Computed values

Formula & Symmetry & System & Functional & Electron work function [eV] \\
\hline
Cu$_2$NiMg$_4$(0001) surface & R$\bar{3}$m & 7.0 Å film & DFT (PBEsol) & 3.4 \\
Zn$_6$AgPt$_5$(010) surface & Cmmm & 18.0 Å film & WC & 4.7 \\
HfTi2Al4 & I4/mmm & (101) surface, 4.1 Å film & r2SCAN+SOC & 4.4 \\
PdPtZrMg(110) surface & F$\bar{4}$3m & 6.9 Å film & DFT (r2SCAN) & 4.1 \\
Co$_3$Rh$_2$(11$\bar{2}$0) surface & R$\bar{3}$m & 10.3 Å film & optPBE-vdW & 4.7 \\
Ni$_3$AsS(110) surface & Pmc2$_1$ & 9.5 Å film & DFT (PBEsol) & 4.9 \\
Ga$_3$CuIr$_4$(100) surface & I4/mmm & 4.2 Å film & hybrid DFT (HSE06) & 5.0 \\
Cu$_4$Au$_2$Pt$_3$(100) surface & C2/m & 8.0 Å film & HSE12s+SOC & 4.7 \\
Ru$_3$W(100) surface & I4/mmm & 5.7 Å film & r2SCAN+SOC & 4.7 \\
Ba2ZnAl & R3m & (11-20) surface, 4.5 Å film & hybrid DFT (HSE06) & 2.4 \\
Zr6GeBi2 & P-62m & (10-10) surface, 19.8 Å film & HISS & 3.8 \\
WV$_3$(001) surface & Cmcm & 8.5 Å film & v2-sregTM & 4.9 \\
Pt4CuSn & C2/m & (010) surface, 9.4 Å film & HSE12s & 5.3 \\
Al$_2$La$_3$Mg(110) surface & P4/mmm & 5.3 Å film & r2SCAN+SOC & 2.6 \\
Ag$_3$Zr$_4$(100) surface & I4/mmm & 8.4 Å film & hybrid DFT (HSE06) & 3.3 \\
AlHf$_2$(100) surface & I4/mcm & 16.9 Å film & DFT (r2SCAN) & 3.3 \\